Computed values

| compound | symmetry | case | method | remark | result |
|---|---|---|---|---|---|
| the reaction Ru(PhEt)(chd)* → Ru(cyclo[C(CHCH3)CHCHCHCHCH])(chd)* + H* on Ru(0001) precovered with 7.5 CO per nm² | - | 1.59 nm² cell, PhEt: ethylbenzene, chd: 1,3-cyclohexadiene | harmonic transition-state theory on r²SCAN+rVV10//rev-vdW-DF2 | the same calculation in rev-vdW-DF2 missed its lab check on clean surfaces' barriers; the barrier may be too high, as the path starts above the reactants' lowest state; any barrier to entering the layer is left out; may be too fast, as any rise to the separated fragments isn't counted | log10 of the reactive uptake coefficient at 300 °C, excluding site blocking by the layer 0.0 |
| 3C-carborundum | - | (B_Si–C_Si) defect complex, 3C polytype, charge +1, Cs symmetry, local vibrational mode: the 2nd highest of 6, mostly of atoms other than the defect's C and B, in a phonon gap | HSE06 at r²SCAN's lattice | its lab check passed, but had no case like this; the structure may be metastable in r2SCAN | harmonic vibrational wavenumber 719 cm⁻¹ |
| thermally activated (plasma-free) ALD of Ni2Al3 on Ni2Al3(10-11) with Al termination, exposures in the order Ni(CO)4, Al(CH3)2Cl, H2 | - | doses: 10 Pa for 2 s then 100 Pa for 10 s then 100 Pa for 10 s, with 5 s purges | a mean-field microkinetic model on RPBE//rev-vdW-DF2 (worse than guessing on published processes) | this model missed its lab check; growth from the precursor alone may be false; the model has no sink for the precursor's carbon, so any that stays limits growth; the cycles deposit an excess of the co-reactant's metal, with solid C favoured; the co-reactant alone keeps depositing its own metal | net growth per cycle of aluminum at a deposition temperature of 300 °C 3.1 atoms/nm²; net growth per cycle of nickel at a deposition temperature of 300 °C 0.00 atoms/nm²; net growth per cycle of aluminum at a deposition temperature of 400 °C 85 atoms/nm²; net growth per cycle of nickel at a deposition temperature of 400 °C 0.00 atoms/nm² |
| As2Se3 (amorphous) | - | reaction Se-Se + H2 → Se-H + H-Se of one molecule with one Se-Se bond, minimum encountered when sampling such bonds | r²SCAN on r²SCAN+rVV10 geometries | barely checked against measurements; a learned potential made the glass; probably about 0.2 eV too low, to judge by coupled cluster on molecules | energy of the activated complex relative to the free gas and the bare glass 1.42 eV |
| GaN(10-10), with one NH2 on each top Ga and one H on each top N, after adsorbing 1.0 HF per nm² | - | reaction HF(g) → HF(surface, split or whole), 0.99 nm² cell | RPBE//r²SCAN+rVV10 | not checked against measurements | avg. reaction energy, zero to current coverage -1.06 eV |
| corundum (aluminium oxide) | - | (Zn_Al–Zn_Al) defect complex, charge 0, spin 1, about Ci symmetry, nucleus: Zn with 6 O at 1.91 to 2.16 Å, part of the defect, 1.98 Å from the atom with the most spin, mean of 2 alike | DD-PBE0 on HSE06 geometries | HSE06, which gave the structure, may spread the hole too far; the isotropic part lacks core polarization | ⁶⁷Zn isotropic hyperfine interaction A_iso -26.3 MHz; ⁶⁷Zn dipolar hyperfine coupling T (A∥ = a_iso + 2T) 2.03 MHz |
| interstitial H inside the layer in free-standing monolayer GaS | - | - | dielectric-dependent range-separated hybrid r²SCAN | such values missed their lab check | (+/-) thermodynamic transition level above the valence band edge 2.42 eV; (+/-) thermodynamic transition level below the conduction band edge 1.87 eV; position of the +1/-1 defect transition level relative to E_vac -4.91 eV |
| gas-phase dissociation TiCl4(NCMe)⁻ (in loosely held pieces) → TiCl3(NCMe)⁻ (rearranged) + Cl | - | NCMe: acetonitrile | ωB97M-V//ωB97X-D3(BJ) | not checked against measurements; unsure, as CCSD(T) disagrees; the ion may have a lower form | dissociation energy at 0 K 3.87 eV |
| reaction SiH3CH3* → CH3* + SiH3* on Si-terminated MnP-type RhSi(011) (axes b < a < c) precovered with 4.4 CH2CHCH2 per nm² | - | periodic surface cell of 1.58 square nanometres | rev-vdW-DF2 | not checked against measurements; the layer rearranges into a higher form than its reference, and a lower one may exist | reaction energy at infinite separation of the adsorbed species -0.20 eV |
| solid Os(tfac)2(CO)2 | - | hypothetical P-1 molecular crystal with the packing of its Ru counterpart, primitive cell with Z = 2, disorder represented by an ordered model | PBE0-D4//rev-vdW-DF2 | the same calculation in rev-vdW-DF2 missed its lab check on differences between like compounds; melting and decomposition are ignored; this method overstates metal-organics' vapor pressures, on average over tenfold | base-10 logarithm of the vapor pressure in Pa at 25 °C 0.9; base-10 logarithm of the vapor pressure in Pa at 75 °C 3.2; base-10 logarithm of the vapor pressure in Pa at 125 °C 5.0; subl. temp. (VP = 1 mmHg) 323 K |
| adsorbate-free Au(111) | - | Al atom (in C2H6Al; bonded to 2 C, and to 2 Au of the surface) of the adsorbed product of the step AlMe3 → AlMe2* + Me*, areal coverage of 0.86 per square nanometer | RPBE ΔSCF on r²SCAN+rVV10 geometries | not checked against measurements; the real surface's full reconstruction is left out; the product may have lower forms | core-level Al 2p3/2 binding-energy shift (relative to Al bonded to 3 C in gaseous AlMe3, after adding the adsorbate-free surface's work function) -1.85 eV |
| Q³ α-cristobalite SiO2(101) surface (4.9 SiOH nm⁻²) | - | gain peak (mostly the rock of CH3 bonded to N) in the infrared difference spectrum (after less before, reacting groups only, field normal to the surface, 20 cm-1 line width) of the step Zn-O-H* + Hf(NMe2)4 → Zn-O-Hf(NMe2)3* + HNMe2 (earlier: ZnMe2 binds at O-H and loses Me as CH4, then H2O replaces the grafted group's Me with OH, releasing CH4), slab model with a cell area of 1.6 nm² | r²SCAN+rVV10 | not checked against measurements; the product may have lower forms | IR intensity gain per cell, expressed as a single line of equal peak height 21 km/mol |
| ordered Hf0.5Zr0.5O2 | Pc | (Ta_Hf–H_i) defect complex, total spin moment of 1 μB in the -1 charge state and 0 μB in the -2 charge state, with a metastable structure in the -2 charge state | DD-r²SCAN | a lower electronic state was found; the host also self-traps holes; such values missed their lab check | photon energy of vertical emission on hole capture at charge -2, if radiative 4.31 eV |
| adsorbate-free NiAl(110) | - | ordered monolayer of the sulfonic acid C4H10O3S (R-SO3H → RSO3* + ½ H2, R = butyl), 4.33 molecules/nm², 1 per cell | BEEF-vdW on rev-vdW-DF2 geometries | not checked against measurements | reaction energy per molecule relative to the uncoated surface and gas-phase molecules (negative = favorable) -1.87 eV; substrate workfunction (WF) before SAM deposition 4.93 eV |
| hexagonal La2O3 | P-3m1 | Al on La's site next to Y on La's site, charge -1, spin 1/2, about Cs symmetry, nucleus: O with 1 Y at 2.20 Å and 3 La at 2.34 to 2.43 Å, 2.2 Å from the atom with the most spin, mean of 2 alike | r²SCAN on HSE06 geometries | - | ¹⁷O quadrupolar coupling constant CQ 0.72 MHz; atomic spin population (Voronoi partitioning) 0.068 electrons |
| amorphous In-Ga oxide (In:Ga = 1:1) | - | O atom (bonded to 2 In and 2 Ga; to 1 In and 2 Ga without the defect; 3.91 Å from the defect) at an O vacancy holding one H (charge -1; as H on metal; the missing O was bonded to 1 In and 2 Ga; nearest metals Ga at 2.0 Å, Ga at 2.2 Å, In at 2.3 Å, In at 2.8 Å and In at 3.5 Å) | HSE06 on r²SCAN geometries | such values missed their lab check; a learned potential made the glass; metals trap two of the electrons, and in HSE06 such forms are almost never as stable as charge +1; includes a lasting rearrangement of the glass | ¹⁷O quadrupolar coupling constant C_Q 3.37 MHz |
| amorphous phase of In-Ga-Zn-O with 5:1:6 cation stoichiometry | - | Ga atom (bonded to 4 O; 3.93 Å from the defect) at an O vacancy (charge +2; the missing O was bonded to 1 In and 3 Zn; nearest metals Zn at 2.2 Å, In at 2.3 Å, Zn at 2.3 Å, Zn at 2.9 Å and Zn at 3.7 Å) | r²SCAN | not checked against measurements; a learned potential made the glass; includes a lasting rearrangement of the glass; without the cell's charged background, about 0.2 eV higher per unit of positive charge; with the core hole its sign may differ | Ga 1s binding energy shift in the initial-state approximation, relative to the Ga mean in the pristine film 0.20 eV; initial-state Ga 1s core-level binding energy shift relative to the same atom in the defect-free structure 0.43 eV |
| reaction SiH3N(CH3)2* → SiH2N(CH3)2* + H* on Si-terminated tetragonal MoSi2(112) precovered with 3.6 (Cp) per nm² | - | periodic surface cell of 1.65 square nanometres | r²SCAN+rVV10//rev-vdW-DF2 | the same calculation in rev-vdW-DF2 missed its lab check on clean surfaces' barriers; the layer rearranges into a higher form than its reference, and a lower one may exist; the search may have missed a lower arrangement of the layer; it binds differently on the clean surface; the clean surface's cell may differ in width | TS energy shift, covered minus clean surface, gas-referenced 1.56 eV |
| fully strained Al0.25Ga0.75N epilayer on GaN(0001) | - | N atom (bonded to 1 Al at 1.92 Å and 3 Ga at 1.94 to 1.97 Å; 3.2 Å from the defect's centre; 1.0 Å into the Al0.25Ga0.75N from the interface at the Ga face (0001) of GaN) at an N vacancy (charge +1; 1.6 Å into the GaN from the interface at the Ga face (0001) of GaN) in a stack | HSE06 | one small model of the interface; the alloy is an ordered stand-in | ground-state intrinsic atomic orbital charge q_IAO of N -0.89 e |
| wurtzite CdS (P63mc) with Al on 6.25% of the Cd sites (1.2×10²¹ cm⁻³) | - | periodic array of neutral dopants, at the undoped r2SCAN+rVV10 lattice, no spin-orbit coupling | TASK on r²SCAN geometries | the same calculation in HSE06 missed its lab check | calculated dopant-induced band-gap change ΔEg between host-derived band edges -0.132 eV |
| surface reaction Al(CH3)Cl2(ads) → Al(CH3)Cl(ads) + Cl(ads) on CoAl(110) (Al/Co termination, Al precoverage 13.2 nm⁻²) | - | periodic surface cell of 0.91 square nanometres | r²SCAN+rVV10//rev-vdW-DF2 | the same calculation in rev-vdW-DF2 missed its lab check on clean surfaces' barriers; the saddle has no imaginary mode on a rigid slab; the slab's lower magnetic state isn't used; a reactant or product has no intact minimum; further bonds break past the saddle | energy of the activated complex relative to the reactant in the gas phase -1.95 eV |
| the reaction AlH3(N(CH3)3)* → AlH2(N(CH3)3)* + H* on Al/Rh-terminated RhAl(110) precovered with 3.0 CH2CHCH2 per nm² | - | 1.01 nm² cell | rev-vdW-DF2 | - | aluminum-hydrogen distance in the activated complex (bond being broken) 2.68 Å; imaginary frequency of the transition state (magnitude, rigid slab) 392 cm⁻¹; net adsorbate charge at the transition state from Bader analysis 0.50 e; zero-point energy correction to the forward activation energy -0.05 eV |
| V_As near the In0.5Al0.5As/In0.5Ga0.5As(001) interface, with the In0.5Al0.5As pseudomorphic | - | 6.6 Å deep in In0.5Ga0.5As from interface 1, site coordinated by 2 Ga and 2 In | HSE06 | one site in one model | total spin moment in charge state 0 1 μ_B; shortest In-In distance across the vacancy in charge state 0 3.01 Å; maximum Hirshfeld spin moment on a single atom (Ga), charge state 0 0.33 μ_B |
| a-Ga2O3 | - | Ga atom (bonded to 4 O; 2.53 Å from the defect) at interstitial H (charge -1; as a hydroxyl; nearest metals Ga at 2.5 Å, Ga at 2.5 Å, Ga at 2.7 Å, Ga at 3.2 Å and Ga at 3.2 Å) | LAK on r²SCAN geometries | such values missed their lab check; a learned potential made the glass; metals trap two of the electrons; the sign means little, as η is near 1 | ⁷¹Ga quadrupolar coupling constant C_Q 18.3 MHz |
| bare Mo(110) | - | C atom (bonded to H and 2 C, and to Mo of the surface; one of 2 alike) of intact adsorbed MgCp2, coverage 0.89 per nm² | r²SCAN+rVV10 | partly dissociated, with a bond stretched by over 18% | bond distance R(C–H) 1.09 Å; shortest C-C bond distance 1.43 Å; maximum C–C bond length 1.48 Å; C–Mo(surf) bond length 2.37 Å; vertical offset Δz from the highest non-H atom of the pre-adsorption surface 2.4 Å |
| gallium zinc oxide (amorphous, 1 Ga per 1 Zn) | - | O atom (neighbours Ga at 1.93 Å (which has 5 O), Ga at 1.95 Å (4 O), Zn at 2.01 Å (4 O), Zn at 2.22 Å (4 O); 2.64 Å from the defect) at an O vacancy (charge 0; the missing O was bonded to 1 Ga and 3 Zn; nearest metals Zn at 1.4 Å, Zn at 1.8 Å, Zn at 2.1 Å, Ga at 2.2 Å and Ga at 3.5 Å) | LAK ΔSCF on r²SCAN geometries | not checked against measurements; a learned potential made the glass | oxygen 1s core-level binding energy minus its mean value in the film without defects -0.02 eV |
| γ-InSe | R3m | interstitial Ni, with the pure elements as reservoirs | HSE06 | a lower state may be missing; a hybrid suits this metal reservoir poorly; not checked against measurements | defect formation energy E^f for a mid-gap Fermi level 0.76 eV; lowest-formation-energy charge state at midgap 1 e; E_f(q = +1, EF = E_VBM) 0.18 eV; E_f(q = 0, EF = E_VBM) 0.88 eV |
| gas-phase ligand exchange between TaI5 and SiCl4 to form TaClI4 and SiCl3I | - | - | transition-state theory with Eckart tunneling on r²SCAN-D4//ωB97X-D3(BJ) | not checked against measurements | decadic logarithm of the reaction rate constant in cm³ per molecule per second at 100 °C in the high-pressure limit -29.9; decadic logarithm of the reaction rate constant in cm³ per molecule per second at 200 °C in the high-pressure limit -26.9; decadic logarithm of the reaction rate constant in cm³ per molecule per second at 300 °C in the high-pressure limit -24.8; decadic logarithm of the reaction rate constant in cm³ per molecule per second at 400 °C in the high-pressure limit -23.4 |
| F-adatom defect on free-standing monolayer SnSe in the puckered phase | - | - | HSE06 | not checked against measurements | binding energy of the free neutral atom to the sheet (positive if bound) 3.04 eV |
| elemental silicon | Fd-3m | 90° Shockley partial dislocation with an Be interstitial, Burgers vector 1/6⟨112⟩, line along ⟨110⟩, glide plane (111), core structure: glide set, with the single-period reconstruction, one defect per 15.4 Å of line | r²SCAN | this method missed its lab check; the clean core has a lower form, which was corrected for | binding energy to the dislocation (positive = attractive) for a mid-gap Fermi level, charge state 0 at the core and +1 in the bulk 1.02 eV; defect–dislocation binding energy for q = +2, positive for attraction 0.56 eV; defect–dislocation binding energy for q = +1, positive for attraction 0.72 eV; defect–dislocation binding energy for q = 0, positive for attraction 1.18 eV |
| an extra Mo atom in amorphous Al3O3N | - | Fermi level at mid-gap | PBEsol on r²SCAN geometries | not checked against measurements; a learned potential made the glass; a higher charge may be more stable | ground-state charge state 2 e |
| SiI3CH3(ads) → SiI2CH3(ads) + I(ads) on Si-terminated Mo5Si3(110) | - | - | RPBE//rev-vdW-DF2 | DFT didn't follow the whole path; the reactant is unbound in this method, so this means little | forward activation barrier from the adsorbed reactant 0.32 eV |